Task: estimate the r²SCAN result for AgCuWS4 in I222.
Answer: net spin moment 0.00 μB per atom

Task: estimate the r²SCAN result for tetragonal MgCdZn2S4 in No. 115.
Answer: net spin moment 0.00 μB per atom

Q: What does r2SCAN+rVV10 give for hexagonal KTaW8Se6S12 in No. 194?
A: The net spin moment is 0.00 μB per atom.

Task: estimate the r²SCAN result for triclinic Cd14O(BO3)8 in No. 1.
Answer: net spin moment 0.00 μB per atom